DFT results

At the ωB97M-V/C-PCM//B3LYP-D4 level, the aqueous cleavage of the Si-O bond of Si(OH)3-OB(OH)3⁻ (a cluster model of borosilicate glass) by HF with HCl (extra explicit H2O: 3, etchant: 1 mol/L, preassociated, mechanism: associative) (remark: this method missed its lab check) shows a Gibbs energy of the fourth intermediate relative to the separated reactants (adduct, 25 °C) of -43.1 kJ/mol, a Gibbs energy of the fifth transition state relative to the separated reactants (Si-O breaks, 25 °C) of -41.8 kJ/mol and a Gibbs energy of the product complex relative to the separated reactants (25 °C) of -71.2 kJ/mol. According to ωB97M-V/C-PCM//B3LYP-D4, the aqueous cleavage of the Si-O bond of Si(NH2)2(OH)-OSiH3 (a cluster model of silicon oxynitride) by water (helped by H3PO4) (3 further explicit waters, etchant at 1 mol/L, associative path) (remark: this method missed its lab check) has a Gibbs energy of the fourth intermediate relative to the separated reactants (adduct, 25 °C) of -58.6 kJ/mol. At the ωB97M-V/C-PCM//B3LYP-D4 level, aqueous-phase Si–N bond cleavage by H2O in the silicon nitride model cluster Si(NHSiH₃)(NH₂)₂-NHSiH₃ (model with 3 extra explicit waters, reacting associatively in pure water) (remark: this method missed its lab check) shows a Gibbs energy of the fourth intermediate relative to the separated reactants (adduct, 25 °C) of 27.7 kJ/mol and a Gibbs energy of the fifth intermediate relative to the separated reactants (adduct, 25 °C) of 33.1 kJ/mol.